We ran r²SCAN+rVV10 on C7H17EuO11 (space group P-1) and found that its E_form is -1.00 eV per atom.

We ran r²SCAN shifted to the HSE06 gap on NaBiMoO4(SO4) (space group I-4, No. 82) and found that its long-wavelength refractive index is 2.05, its high-frequency dielectric constant ε∞ is 4.18, its n at 589 nm is 2.10, its long-wavelength birefringence is 0.010, its birefringence Δn at 589 nm is 0.010 and its Vd is 26.

We ran r²SCAN+U on Sr3CoSb2O9 (space group C2/m, No. 12) and found that its mh* along b is 6.3 m0, its m*h (27° off [10−1]) is 10 m0 and its m*h (30° off [101]) is 33 m0.

When HfZr2N3 (space group P-3m1, No. 164) is calculated with r2SCAN meta-GGA, the imaginary dielectric function ε2 (interband only) at 3 eV is 0.76 and the imaginary dielectric function ε2 (interband only) at 5 eV is 3.1.